Relaxed structures from a DFT study of interstitial O near the interface of SiO2 on Si3N4

They can include metastable forms and reference structures, such as a clean host or a free molecule. Learned potentials proposed many of the starting structures, and made any amorphous part.

A periodic cell (H22N162O151Si194, charge -1, net moment 1 μB), relaxed in HSE06:
529
Lattice="11.3 11.3 0 -11.3 11.3 0 0.0291 0.0511 25.4063" pbc="T T T"
O 8.409 9.14 0.039
O -5.011 10.139 0.129
O 6.22 10.125 0.149
Si -4.45 8.624 0.229
N 1.776 6.501 0.341
Si 6.912 8.644 0.277
Si -8.073 9.743 0.306
Si 3.212 9.735 0.314
O 10.599 10.686 0.3
O -2.285 5.898 0.36
N -0.6 7.906 0.438
O -0.993 10.657 0.4
Si -1.526 14.477 0.407
N 1.702 17.776 0.352
N -0.62 19.265 0.426
O -2.725 17.739 0.461
Si -1.668 2.273 0.694
O 5.045 5.938 0.773
N -7.126 8.368 0.827
N 4.168 8.367 0.84
O 4.963 17.215 0.788
N 1.656 9.299 0.857
N 1.683 20.582 0.876
O -0.223 2.974 0.951
Si 1.167 2.077 1.069
N -7.51 11.159 1.075
N 3.759 11.161 1.093
Si 1.029 13.424 1.116
Si -5.114 16.123 1.068
Si 6.1 16.102 1.086
O -0.08 14.635 1.22
N -3.006 3.108 1.293
Si 3.512 3.878 1.324
Si 5.486 10.921 1.295
Si -5.756 10.959 1.273
Si 3.427 15.101 1.312
Si -1.291 6.639 1.404
N -2.838 14.267 1.437
Si -1.488 18.12 1.382
N -5.01 12.397 1.549
N 6.26 12.347 1.625
O 2.524 13.795 1.649
O 2.569 2.596 1.683
N 5.048 14.818 1.719
N -6.187 14.852 1.708
N -4.683 7.964 1.817
N 9.264 12.189 1.824
N 6.62 7.995 1.868
Si 10.646 11.181 1.877
N -0.09 5.538 2.004
Si 1.535 6.165 1.965
Si -0.885 11.121 1.993
Si 1.546 17.495 1.982
Si -3.438 12.774 2.141
Si 7.768 12.91 2.074
N -0.191 16.964 2.071
N 0.697 0.929 2.222
N 0.454 12.288 2.232
N 2.732 5.003 2.337
N 2.649 16.247 2.324
N -4.212 5.288 2.429
Si 5.024 8.443 2.39
Si -6.26 8.451 2.373
N -2.371 11.613 2.491
N -4.169 16.562 2.47
Si 1.294 9.213 2.558
Si 1.311 20.539 2.565
Si -5.745 13.478 2.675
Si 5.504 13.468 2.723
Si -3.272 3.909 2.8
N -6.082 10.086 2.788
N 5.181 10.084 2.82
N -0.306 21.117 2.841
Si -3.913 6.931 2.944
N -2.162 7.101 2.894
N -0.289 9.76 2.866
Si 3.734 11.046 2.882
Si -7.527 11.051 2.865
Si -3.284 15.138 2.85
Si -3.923 18.219 2.97
N -2.173 18.501 2.966
H -1.029 20.423 2.987
N 1.496 7.564 3.076
H -1.004 9.071 3.054
N 1.47 18.876 3.076
Si -0.318 4.641 3.45
N -4.243 13.826 3.436
N 7.064 13.864 3.408
H 3.623 6.911 3.481
N -8.902 10.206 3.505
N 2.357 10.226 3.496
Si -0.355 15.877 3.481
H 3.626 18.221 3.472
N -6.988 12.594 3.6
N 4.285 12.59 3.634
N 0.88 3.45 3.739
N -1.81 3.863 3.732
N -6.898 7.522 3.691
N 4.403 7.506 3.708
Si 0.722 1.721 3.833
Si 2.39 4.261 3.837
H -1.619 12.478 3.818
N 0.869 14.751 3.799
N -1.828 15.176 3.777
Si 0.616 13.02 3.861
Si 2.363 15.555 3.863
H -1.559 1.892 4.095
N -0.824 1.299 4.449
Si -1.652 6.727 4.528
N -0.896 12.672 4.546
N -0.142 6.016 4.641
N -4.48 7.382 4.576
N 6.822 7.365 4.61
N -0.135 17.317 4.578
Si -1.663 18.024 4.559
N 2.409 5.677 4.737
Si 1.345 6.935 4.715
N 2.43 16.995 4.722
Si 1.351 18.237 4.724
N -9.328 12.458 4.902
N 1.918 12.462 4.901
N 3.432 3.538 4.988
N 3.419 14.839 4.998
N -2.867 5.56 5.113
Si -9.399 10.737 5.09
Si 1.864 10.732 5.088
Si -7.753 13.175 5.078
Si 3.489 13.171 5.099
Si -6.059 7.22 5.155
Si 5.238 7.21 5.173
H -3.88 13.759 5.197
H 7.416 13.77 5.195
N -2.842 16.857 5.168
Si -2.269 4.028 5.45
Si -2.264 15.299 5.474
N 0.317 10.396 5.697
N 0.332 21.723 5.666
N -2.043 7.782 5.847
Si -1.022 11.614 5.806
Si 10.285 11.617 5.774
Si -3.519 6.854 5.917
N -2.029 19.073 5.884
Si 3.303 4.992 5.96
N 4.858 5.672 6.038
N -3.266 14.029 5.982
N 8.063 14.016 5.954
Si 3.309 16.301 5.958
N 4.866 16.974 6.014
Si -3.519 18.144 5.952
N 1.854 7.7 6.215
N -8.232 10.148 6.237
N 3.06 10.149 6.221
N 1.846 19.007 6.215
N -2.38 10.679 6.294
N 8.923 10.686 6.272
H -0.453 5.005 6.362
H -5.747 10.67 6.421
H 5.544 10.683 6.411
H -0.397 16.244 6.373
N -6.241 8.278 6.554
N 5.055 8.285 6.564
N -1.127 4.306 6.65
N -7.118 12.84 6.673
N 4.157 12.838 6.676
N -1.097 15.574 6.656
Si -7.948 8.532 6.796
Si 3.344 8.532 6.793
Si -2.009 9.084 6.899
Si -2.011 20.391 6.904
Si -7.018 11.139 6.962
Si 4.267 11.134 6.954
N -0.57 0.854 7.314
N -0.569 12.14 7.345
N 2.278 5.169 7.376
N -4.303 6.556 7.392
Si 0.352 10.626 7.392
N 2.269 16.472 7.363
Si -5.519 16.574 7.446
Si 5.791 16.574 7.423
N -4.311 17.861 7.423
Si 0.356 21.945 7.372
Si 7.466 13.793 7.542
Si -3.841 13.793 7.56
N 6.059 14.845 7.64
Si 1.83 6.793 7.739
N -3.613 9.158 7.744
N 7.683 9.172 7.739
Si -3.327 10.893 7.75
Si 7.974 10.903 7.738
N -5.246 14.849 7.678
Si 1.826 18.096 7.741
Si -4.977 8.135 7.846
Si 6.314 8.144 7.854
N -4.51 12.169 7.926
N 6.79 12.175 7.905
N -0.549 9.275 7.967
N -0.541 20.596 7.952
N -9.672 11.512 8.141
N 1.634 11.497 8.148
Si -6.627 13.844 8.085
Si 4.672 13.846 8.072
Si -1.048 3.798 8.241
N 0.583 3.159 8.275
N 3.16 7.698 8.326
N 0.593 14.446 8.291
Si -1.042 15.081 8.25
N 3.163 18.992 8.321
Si 0.529 1.496 8.41
Si 0.539 12.782 8.423
N -2.376 2.719 8.502
N -2.375 14.013 8.518
Si 1.957 4.064 8.63
Si 1.958 15.365 8.627
N -7.09 10.845 8.691
N 4.214 10.84 8.686
N 4.899 16.842 8.838
N 4.889 5.545 8.861
N 0.59 6.946 8.948
N -8.04 14.381 8.879
N 3.27 14.396 8.876
N 0.582 18.256 8.939
N -2.43 11.155 9.191
N 8.867 11.171 9.182
Si -5.642 11.668 9.233
Si 5.658 11.669 9.22
Si 0.242 8.597 9.307
Si 0.241 19.911 9.296
Si 4.29 7.023 9.441
Si -8.708 10.972 9.426
Si 2.598 10.961 9.432
Si 4.297 18.314 9.432
N -5.685 8.143 9.457
N 5.608 8.154 9.467
N -1.077 4.857 9.59
Si -1.891 12.748 9.582
Si 9.405 12.763 9.578
N -1.075 16.158 9.588
H -6.036 16.292 9.621
H 5.262 16.276 9.595
N -6.213 13.152 9.709
N 5.091 13.156 9.693
N 1.696 9.542 9.872
N 1.694 20.85 9.861
N -0.215 1.265 9.968
N -0.21 12.552 9.977
H -1.932 4.85 10.123
H -1.924 16.132 10.131
N 1.711 4.824 10.168
Si 0.251 5.735 10.205
N 1.712 16.14 10.157
Si 0.247 17.044 10.197
N -4.84 10.645 10.298
N 6.459 10.655 10.295
Si -7.739 13.595 10.412
Si 3.565 13.596 10.404
Si -3.254 11.174 10.675
Si 8.044 11.186 10.671
N -8.896 12.293 10.666
N 2.414 12.29 10.665
Si -5.43 9.132 10.835
Si 5.864 9.145 10.842
N -0.387 8.674 10.901
N -0.391 19.984 10.889
N 3.861 6.494 11.035
H -2.493 7.034 11.046
N -2.858 12.866 10.983
N 8.442 12.88 10.979
N 3.867 17.788 11.024
H -2.498 18.346 11.035
Si 2.932 5.02 11.35
Si 2.93 16.321 11.342
Si 0.652 0.856 11.365
Si 0.657 12.144 11.369
Si 1.182 9.202 11.468
Si 1.18 20.51 11.458
N -7.624 14.774 11.708
N 3.678 14.778 11.697
N -0.125 6.244 11.844
Si -1.318 7.53 11.775
N -0.13 17.555 11.835
Si -1.324 18.842 11.765
O -4.252 8.73 11.914
O 7.047 8.745 11.916
N -6.826 9.163 11.902
N 4.47 9.171 11.917
N -2.593 10.74 12.225
N 8.703 10.757 12.223
Si -7.529 7.628 12.307
Si 3.769 7.633 12.32
N -10.347 10.673 12.27
N 0.963 10.667 12.277
N 2.044 8.008 12.408
N 2.045 19.312 12.39
Si -2.212 12.45 12.488
Si 9.088 12.465 12.486
N -0.509 1.587 12.594
N -0.512 12.87 12.587
O 2.241 5.412 12.781
O 2.237 16.718 12.771
Si 1.16 6.608 12.937
O -5.685 16.035 12.931
O 5.627 16.032 12.921
Si 1.157 17.917 12.924
Si -3.857 9.92 12.993
Si 7.44 9.935 12.995
N -5.204 11.048 13.027
N 6.089 11.055 13.03
Si -6.759 14.827 13.246
Si 4.547 14.83 13.232
N -1.685 8.154 13.326
Si -6.684 10.232 13.298
Si 4.613 10.236 13.318
N -1.689 19.47 13.316
H -1.118 8.97 13.528
O -8.025 11.122 13.503
O 3.265 11.115 13.536
H -1.12 20.287 13.514
O -5.87 13.536 13.578
O 5.426 13.534 13.562
N -6.636 7.036 13.74
O -3.243 12.911 13.681
O 8.051 12.928 13.672
N 4.668 7.048 13.75
Si -9.585 10.746 13.787
Si 1.703 10.732 13.805
Si -5.282 5.95 13.911
O -3.835 6.738 13.898
Si 6.517 12.438 13.947
Si -5.28 17.259 13.91
O -3.836 18.054 13.89
Si -4.781 12.429 13.95
Si 0.127 1.881 14.13
Si 0.14 13.174 14.109
O 1.266 14.321 14.103
O 1.201 3.076 14.188
O 0.844 6.874 14.517
Si -2.883 7.929 14.526
O 0.839 18.191 14.501
Si -2.885 19.247 14.518
O 3.614 3.72 14.608
N -3.731 9.426 14.643
N 7.571 9.445 14.645
O 0.9 11.839 14.629
O -10.364 11.865 14.614
O 3.631 15.025 14.599
O 1.519 9.412 14.685
O 1.537 20.726 14.669
N -6.455 9.526 14.873
N 4.856 9.536 14.897
O -1.026 2.169 15.202
Si -6.778 7.9 15.229
Si 4.531 7.907 15.244
O -0.984 13.556 15.178
O 6.197 16.443 15.318
O -5.089 16.457 15.315
Si 2.257 3.283 15.413
Si 2.264 14.565 15.368
Si 1.541 19.322 15.447
Si 1.542 8.007 15.463
O -4.914 11.812 15.459
O 6.391 11.831 15.461
Si -5.024 10.173 15.61
Si 6.285 10.193 15.628
O 3.063 7.613 15.823
O 3.055 18.912 15.816
O -2.182 7.747 15.968
O -2.186 19.077 15.96
O -8.873 13.171 16.245
O 2.415 13.167 16.23
O -5.664 7.377 16.313
O 5.637 7.381 16.334
O 1.513 15.659 16.347
O 1.548 4.362 16.446
Si -4.968 5.95 16.71
Si -4.955 17.253 16.712
Si -1.043 1.991 16.801
O -0.789 5.765 16.809
Si -1.043 13.322 16.769
O -0.811 17.086 16.78
O 0.85 8.218 16.897
O 0.834 19.545 16.871
O -2.561 12.912 17.049
O 8.754 12.881 17.147
Si -1.989 6.759 17.232
O -5.189 9.922 17.21
O 6.14 9.972 17.238
O 0.07 12.257 17.234
Si -1.991 18.093 17.225
O 0.096 0.957 17.27
O -3.472 6.079 17.323
Si 0.231 15.978 17.329
O -3.464 17.401 17.326
Si 0.236 4.661 17.397
Si -9.597 12.198 17.379
Si 1.676 12.188 17.356
O -0.683 3.356 17.546
O -9.323 10.577 17.486
O 1.956 10.568 17.484
O -0.677 14.671 17.546
O -5.784 16.384 17.745
O 5.469 16.421 17.754
Si 1.252 9.228 18.117
Si 1.227 20.552 18.095
O -6.576 14.079 18.411
O 4.656 14.093 18.434
Si -3.311 13.03 18.467
Si 7.969 13.106 18.531
Si -5.478 10.741 18.584
Si 5.832 10.785 18.615
O -4.472 11.966 18.589
O -3.98 14.499 18.627
O 7.257 14.559 18.594
O -1.619 18.808 18.645
O -1.596 7.443 18.658
O 6.838 12.012 18.673
O -9.014 12.877 18.731
O 2.241 12.862 18.716
O -0.2 20.993 18.726
O -0.172 9.632 18.778
O -6.919 11.449 18.779
O 4.376 11.47 18.78
Si -5.444 15.187 18.764
Si 5.78 15.209 18.76
O 0.7 16.462 18.775
O 0.624 5.1 18.887
O 2.178 8.396 19.186
Si -7.452 12.936 19.151
Si 3.79 12.934 19.166
O 2.108 19.705 19.184
O -2.194 12.571 19.528
Si -1.317 20.144 19.54
Si -1.297 8.769 19.567
O -2.74 9.458 19.749
O 9.054 12.822 19.681
O 8.564 9.573 19.76
O -5.261 9.793 19.881
O 6.047 9.864 19.93
O -5.488 15.931 20.185
O 5.706 15.908 20.204
O 3.797 17.83 20.235
O 3.942 6.59 20.258
Si 0.701 16.29 20.382
Si 0.789 4.984 20.49
Si 2.59 7.475 20.483
Si 2.475 18.759 20.473
O 1.895 3.829 20.716
O -7.362 13.397 20.693
O 3.821 13.371 20.72
O 1.797 15.133 20.655
Si -3.934 9.762 20.813
O 1.386 6.447 20.897
Si 7.383 9.861 20.853
O 1.255 17.75 20.874
O -0.735 15.847 21.014
O -0.694 20.067 21.049
Si 4.943 5.62 21.124
O -0.706 8.677 21.088
Si -2.299 12.18 21.098
Si 4.781 16.87 21.115
Si 8.994 12.317 21.215
O -0.598 4.572 21.282
O -3.61 11.244 21.412
Si 3.179 3.26 21.52
O -1.03 11.294 21.538
O 7.695 11.352 21.469
Si 3.014 14.524 21.519
O 10.271 11.393 21.558
O 2.923 8.463 21.73
O 2.845 19.734 21.723
O -2.355 13.629 21.753
O -2.298 2.433 22.002
O 4.06 4.544 21.965
O -5.569 6.481 22.024
O 5.922 6.499 22.036
O -4.081 8.65 21.977
O 7.263 8.755 22.013
O 3.926 15.79 21.979
Si -0.442 9.919 22.14
Si -0.455 21.291 22.118
Si -1.5 14.942 22.191
O 1.137 10.236 22.335
Si -1.23 3.58 22.449
O -10.175 10.275 22.356
O -8.616 13.795 22.826
O 2.412 13.779 22.796
Si -4.535 7.369 22.882
Si 6.902 7.44 22.927
O 0.01 2.72 23.001
Si -9.125 9.207 22.964
Si 2.206 9.201 22.965
O -0.253 14.242 22.966
O -2.587 15.744 23.017
O -3.248 6.465 23.277
O -3.052 18.024 23.414
O -1.128 9.512 23.535
O -1.183 20.85 23.486
Si 1.178 14.36 23.646
Si 1.431 2.99 23.684
O -1.972 4.342 23.675
O 1.475 4.668 23.725
O 1.395 16.018 23.704
O 1.278 8.146 23.782
O 1.242 19.471 23.799
O 3.694 6.587 24.022
O 3.621 17.87 24.039
O -8.085 9.818 24.058
O 3.222 9.834 24.068
Si -2.976 5.36 24.441
N -5.228 7.78 24.39
N 6.14 7.828 24.415
Si -2.853 16.693 24.424
Si 2.55 5.552 24.582
Si 2.483 16.826 24.582
H -1.761 1.852 24.725
O 1.514 1.945 24.917
O 1.194 13.353 24.921
O -4.388 4.766 25.032
H -1.437 13.339 24.958
Si -6.622 7.171 25.148
Si 4.738 7.199 25.147
Si -1.386 9.316 25.119
O -4.267 16.032 25.062
O -1.489 15.96 25.09
Si -1.34 20.699 25.08
O 3.345 4.278 25.186
O 3.275 15.548 25.184
O -2.891 8.821 25.264
Si 1.052 8.019 25.375
Si 1.033 19.33 25.387
